First-principles data

(101) surface of α-cristobalite SiO2 with 4.9 Q³ silanols/nm², band of the Si-O stretch of OH bonded to Si (mixed with the bend of OH bonded to Si; motion of the slab's own bonds; 6 modes per cell) at the reacting site before the step O-H* + SiMe2(NMe2)2 → O-SiMe2(NMe2)* + HNMe2, cell area 1.6 nm²
functional: rev-vdW-DF2
remark: such values missed their lab check in r2SCAN+rVV10
intensity-weighted centroid of the harmonic frequencies: 895 cm^-1